First-principles data

| Formula | System | Functional | Remark | Dissociation energy at 0 K [eV] |
|---|---|---|---|---|
| the gas-phase dissociation SbH2⁺ → SbH⁺ + H | - | ωB97M-V//ωB97X-D3(BJ) | not checked against measurements | 2.57 |
| gas-phase dissociation SiMe3(nPr)⁺ → SiMe3 + nPr⁺ (rearranged) | - | ωB97M-V//ωB97X-D3(BJ) | not checked against measurements | 2.17 |
| PF2Br⁻(g) → PF2(g) + Br⁻(g) | - | ωB97M-V//ωB97X-D3(BJ) | not checked against measurements | 0.59 |
| the gas-phase dissociation Pd(OAc)⁺ → Pd + OAc⁺ (rearranged) | - | ωB97M-V//ωB97X-D3(BJ) | not checked against measurements | 1.79 |
| gas-phase dissociation SiH3CH2SiH2Me⁺ → SiH3CH2SiH2 + CH3⁺ | parent molecule: 1,3-disilabutane | ωB97M-V//ωB97X-D3(BJ) | not checked against measurements | 3.97 |
| gas-phase unimolecular decomposition of the Fe(CO)4(NH3) cation to the Fe(CO)4 cation and neutral NH3 | - | ωB97M-V//ωB97X-D3(BJ) | not checked against measurements; far from the other functionals; the double hybrid and the other functionals disagree; a ground state's spin is unsure | 1.43 |
| gas-phase dissociation GaMe(OMe)2⁺ (rearranged) → Ga(OMe)2 + CH3⁺ | - | ωB97M-V//ωB97X-D3(BJ) | not checked against measurements | 4.47 |
| gas-phase dissociation OPh⁺ → Ph + O⁺ | parent molecule: phenoxyl radical | ωB97M-V//ωB97X-D3(BJ) | not checked against measurements; unsure, as CCSD(T) disagrees | 10.73 |
| gas-phase dissociation SnH(NMe2)⁺ → Sn(NMe2)⁺ + H | - | ωB97M-V//ωB97X-D3(BJ) | not checked against measurements | 1.32 |
| the gas-phase dissociation Mo(O)HCl⁺ (rearranged) → MoHCl + O⁺ | - | ωB97M-V//ωB97X-D3(BJ) | not checked against measurements | 11.83 |
| H⁺ elimination from SiH3SiH⁺ in vacuum to yield Si(SiH3) | - | ωB97M-V//ωB97X-D3(BJ) | not checked against measurements | 8.44 |
| anion fragmentation (MoF5(NCO)⁻ → MoF5 + NCO⁻, gas phase) | - | ωB97M-V//ωB97X-D3(BJ) | not checked against measurements; far from the other functionals; a structure keeps a stray imaginary mode | 3.14 |